Computed values

| compound | symmetry | case | method | result |
|---|---|---|---|---|
| SrZn3 | Pmmn | - | PET-OMAD-S (machine-learned potential) | bulk elastic modulus 39 GPa |
| FeCo3Ni2 | P3m1 | (11-20) surface, 4.9 Å film | HSE06 hybrid DFT | computed electronic band gap 0.00 eV |
| Fe15Si | Pm-3m | neutral Fe vacancy (VFe) (site 4 of 4), 32-atom supercell | TM | density of electronic states g(E) within roughly 0.4 eV on either side of the Fermi level 0.878 states/eV per atom; spin polarization near the Fermi level -10.65 %; total spin magnetic moment of the cell 69.04 μ_B; maximum spin magnetic moment on a single atom 2.673 μ_B |
| Na2Ta2SeS3 | P3m1 | - | HISS | computed E_g^dir 1.731 eV; hole effective mass (harmonic mean over directions) 0.540 m_e |